Simulation summary

When Al incorporated on the Be sublattice in BeKO$_4$P in Pna2$_1$ is calculated with r²SCAN with HSE06 band edges, the zero phonon line (hole capture at charge -1) is 5.18 eV, the relaxation energy (hole capture at charge -1) is 2.82 eV, the emission peak if radiative (hole capture at charge -1) is 2.37 eV and the emission width at 300 K (hole capture at charge -1) is 0.99 eV.

We ran r²SCAN+rVV10 with HSE06 band edges on a Cd vacancy defect in ordered Cd$_{0.8}$Zn$_{0.2}$Te in R3m (under growth conditions most conducive to the defect, on the 3a site at (0, 0, 0.4)) (remark: further charges may be stable) and found that its formation energy with Fermi level at valence band top (charge -1) is 1.76 eV and its formation energy with Fermi level at valence band top (charge -2) is 2.48 eV.

When Al incorporated on the Ge sublattice in ordered Ge$_{0.25}$Si$_{0.75}$O$_2$ in P3$_2$21 is calculated with r²SCAN with HSE06 band edges (remark: further charges may be stable), the emission width at 300 K (electron capture at charge 0) is 0.85 eV.

We ran r2SCAN meta-GGA on the EuGeLi$_2$S$_4$ (101) surface in I$\bar{4}$2m (outermost layer half a plane of Eu, subsurface S, from the bulk band edges) and found that its ionization potential is 2.8 eV.